Computed values

bixbyite In2O3 (Ia-3), Ir on In's site, on the In site with 6 O neighbours at a mean 2.18 Å, net spin 1 μB at charge +1 and 0 μB at charge 0; HSE06 + one-dimensional multiphonon theory (remark: the carrier changes its orbital on the way; the host also self-traps holes; from an extrapolated curve; other routes probably dominate; such values missed their lab check badly, and real capture can be far faster); direct multiphonon capture cross-section at 300 K (hole capture at charge 0): 2.9e-22 cm²; direct multiphonon capture cross-section at 150 K (hole capture at charge 0): 6.1e-23 cm²; direct multiphonon capture cross-section at 450 K (hole capture at charge 0): 2.1e-21 cm²; direct multiphonon capture coefficient at 300 K (hole capture at charge 0): 1.5e-15 cm³/s; activation energy of the capture cross-section near 300 K (hole capture at charge 0): 0.10 eV
hydroxylated monoclinic HfO2(001), with 7.6 bridging OH per nm², F atom (bonded to Hf of the surface; accepting an H bond from O) of reacted F2 (split into 2 × F (on Hf)), coverage 0.95 per nm²; r2SCAN on r2SCAN+rVV10 geometries (remark: other products may be lower); Bader charge of F (ground state): -0.75 e; Bader charge of F (with the core hole, counting its charge): 0.01 e; adsorbate's gain of Bader electrons with the core hole (which overstates the charge transfer): 0.23
otherwise bare GaN(10-10) surface with one Sc in the nearest same-type top site not bonded to the site, reaction H* + H* → H2(g) (recombinative desorption) at two bonded surface atoms (Ga-H and N-H), periodic surface cell, 1.32 nm²; transition-state theory on RPBE//r2SCAN+rVV10 (remark: r2SCAN+rVV10 missed its lab check on barriers); log10 of the rate constant of crossing the barrier in s⁻¹ (700 °C): 1.8; log10 of the rate constant of crossing the barrier in s⁻¹ (900 °C): 3.8; log10 of the rate constant of crossing the barrier in s⁻¹ (1100 °C): 5.2
amorphous indium-gallium oxide (1:2 In:Ga), O atom (bonded to 2 In and 1 Ga; 3.80 Å from the defect) at interstitial H (charge +1; as a hydroxyl; nearest metals In at 2.5 Å, In at 2.5 Å, In at 2.7 Å, Ga at 2.7 Å and Ga at 2.7 Å); r2SCAN meta-GGA (remark: not checked against measurements; a learned potential made the glass; without the cell's charged background, about 0.2 eV higher per unit of positive charge; with the core hole its sign may differ); initial-state O 1s binding-energy shift (relative to its element's mean in the defect-free film): -0.47 eV; initial-state O 1s binding-energy shift (relative to the same atom without the defect): 0.07 eV
outward diffusion of B at the Al/Ru-terminated RuAl(110) surface, 1.3 B atoms/nm², from its most stable site 2.15 to 4.3 Å deep to that up to 2.15 Å deep; rev-vdW-DF2 + harmonic transition-state theory (remark: not checked against measurements); log10 of the rate constant in s⁻¹ (200 °C): 3.2; log10 of the rate constant in s⁻¹ (300 °C): 5.0; log10 of the rate constant in s⁻¹ (400 °C): 6.2
N3≡Ga• dangling bond near the Al2O3/Al0.25Ga0.75N(0001) interface, 0.9 Å into the Al0.25Ga0.75N from interface 1, the Ga face, (0001), of Al0.25Ga0.75N against Al2O3, total charge 0, reaction: among the atoms of Ga-F + H2O, a step that breaks Ga-F, O-Al, Al-F and O-H and forms O-H, Al-O and Al-F; HSE06 hybrid DFT (remark: one path at one site in one model; not checked against measurements); energy of the final state relative to the neutral passivated site alone and H2O in the gas: 0.47 eV
Ti substituting for Co at the coincidence interface of Si-terminated CoSi2(111) with Si-terminated 3C-SiC(111), one solute atom per 1.10 nm², matched at 9:13 surface cells, rotated by 13.9°, SiC strained by 1.5% and 1.5%; r2SCAN meta-GGA (remark: not checked against measurements; an idealized interface, with no sites tried inside the SiC; may depend strongly on the coverage); free-surface segregation energy from its most stable form, off the lattice sites beside an empty Co site, in bulk CoSi2 (negative if bound) (solute on the CoSi2 fracture surface): -0.66 eV
bare α-quartz SiO2(0001), closed by siloxane bridges, etch step (*O)3SiF + HF(g) + H2O(g) → (*O)2SiF2 + *OH + H2O(g) (HF breaking the Si-O back bond, with H2O as the proton's relay; once the site has reacted with 1 HF), 1.44 nm² cell; rev-vdW-DF2//r2SCAN+rVV10 (remark: not checked against measurements; a better way to the gas may need less); desorption energy of the gaseous product: 0.48 eV
hexagonal Zr (P63/mmc, #194), dissolved Li; r2SCAN meta-GGA (remark: this method missed its lab check); equilibrium activation energy of diffusion as an interstitial, from its most stable site: 1.78 eV
HF2⁻ attack on the Ge-Ge bond of Ge(OGeH3)(GeH3)2-GeH3 in aqueous solution (cluster model of native-oxide-covered germanium), direct reaction in 1 M etchant without forming an adduct, 3 extra explicit solvent waters; ωB97M-V/SMD//B3LYP-D4 (remark: this method missed its lab check); electronic energy of the reactant complex relative to the separated reactants: -40.6 kJ/mol; electronic energy of the first transition state relative to the separated reactants (Ge-F forms and Ge-Ge breaks): 56.1 kJ/mol; electronic energy of the intermediate relative to the separated reactants (with the bond broken and a new group on the center): 53.4 kJ/mol; electronic energy of the second transition state relative to the separated reactants (H transfer): 70.4 kJ/mol; electronic energy of the product complex relative to the separated reactants: -50.4 kJ/mol
reaction RuO(chd)* → Ru(chd)* + O* on Ru(10-15) precovered with 11.8 O per nm², 1.35 nm² cell, chd: 1,3-cyclohexadiene; harmonic transition-state theory on r2SCAN+rVV10//rev-vdW-DF2 (remark: the same calculation in rev-vdW-DF2 missed its lab check on clean surfaces' barriers; the layer rearranges into a higher form than its reference, and a lower one may exist; an adsorbed state may be short-lived; the search may have missed a lower arrangement of the layer; may be too fast, as any rise to the separated fragments isn't counted); log10 of the forward rate constant in s⁻¹ (200 °C): 12.0; log10 of the forward rate constant in s⁻¹ (300 °C): 12.2; log10 of the forward rate constant in s⁻¹ (400 °C): 12.3
bare (111)-oriented rhodium surface, ordered monolayer of the thiol C7H8S (R-SH → RS* + ½ H2, R = benzyl), grafting density 4.6 molecules/nm², 2 per simulation cell; optB88-vdW on rev-vdW-DF2 geometries (remark: this kind of calculation missed its lab check; such changes were mostly too negative; noisy by about 0.05 eV); change in work function on coating: -1.59 eV
amorphous gallium-zinc oxide (1:2 Ga:Zn), Zn atom (bonded to 3 O and 1 H; to 4 O without the defect; 1.94 Å from the defect) at an O vacancy holding one H (charge +1; as H on metal; the missing O was bonded to 1 Ga and 2 Zn; nearest metals Ga at 1.8 Å, Zn at 1.9 Å, Zn at 2.4 Å, Zn at 3.3 Å and Zn at 3.4 Å); HSE06 on r2SCAN geometries (remark: such values missed their lab check; a learned potential made the glass); quadrupole coupling C_Q of ⁶⁷Zn: -28.1 MHz
gas-phase reaction Fe(CO)4(CNMe) → Fe(CO)4 + CNMe, CNMe: methyl isocyanide; a collision-limit estimate on ωB97M(2)//PBE0-D3(BJ) (remark: not checked against measurements; far from the other functionals; a ground state's spin is unsure); log10 of an upper bound on the high-pressure rate constant in s⁻¹ (400 °C): -2.5
interstitial O near the interface of HfO2/SiO2 on Si(110), 4.0 Å into the amorphous HfO2 from interface 3, the second interface of SiO2 with HfO2, bonded to 2 Hf + 1 O at charge 0, bonded to 3 Hf at charge -2; r2SCAN meta-GGA (remark: one site in one model; one charge is only metastable; the defect moves or rebonds away from this site; its depth differs with its charge; the same calculation in HSE06 missed its lab check); transition level above valence band of Si (0/-2): -1.75 eV
bixbyite Y2O3, O-O pair (O_i–O_i), charge -1, spin 1/2, about C1 symmetry, nucleus: O with 1 O at 1.46 Å and 3 Y at 2.21 to 2.39 Å, part of the defect, 5.63 Å from the atom with the most spin; r2SCAN on HSE06 geometries (remark: this charge is never the stable one; in a test radical the isotropic part was over 25% off the all-electron value); isotropic ¹⁷O hyperfine coupling a: -0.14 MHz; axial ¹⁷O hyperfine coupling b (A∥ = a + 2b): -0.31 MHz